DFT results

- LuSbO4 [I41/a]: r²SCAN+D3(BJ) εs 34.5
- CHf₂N₄ [P-3m1]: GGA-PBEsol εs 17.5
- 3C-CSi: r²SCAN εs 9.8 [experiment: static permittivity 9.72 (cubic, 298 K, infrared)]
- CsGeN [P4/nmm]: GGA-PBEsol εs 6.9
- uranium cadmium oxide (UCdO₄) [R-3m], under biaxial strain of +1.5% in the (0001) plane: GGA-PBEsol εs 24.4
- ClO₃RbU [P2₁/m], uniaxial ε_[100] = +3%, ε⊥ = 0: r²SCAN εs 10.2
- C₆H₂₈N₆S₆Ge₂ [P-1], same cell size and shape as C₆H₂₈N₆S₆Sn₂: GGA-PBEsol εs 6.1
- double perovskite Ba₂MgO₆U, under biaxial strain of +1% in the (111) plane: r²SCAN εs 19.5
- O₂Si [Fd-3m]: GGA-PBEsol εs 3.8 [experiment: O2Si (amorphous): static permittivity 3.9 (298 K)]
- Cs2AgBiBr6 [Fm-3m], at 4.5 GPa: GGA-PBEsol εs 11.9
- Bi₄LiO₁₄Sb₃ [C2/c]: r²SCAN+D3(BJ) εs 29.0
- MgO₆SiY₂ [R-3]: GGA-PBEsol εs 28.4
- Br₂Cl₄Rb₂Te [I4/mmm]: GGA-PBEsol εs 11.3
- GeO₄Zr [Cmmm]: GGA-PBEsol εs 24.4
- C₄H₁₂I₄N₂ [P-1], at a pressure of 4 GPa: r²SCAN εs 9.5
- BaCuSeF [P4/nmm]: GGA-PBEsol εs 13.8
- CdCs₂GeO₄ [I-4]: GGA-PBEsol εs 15.3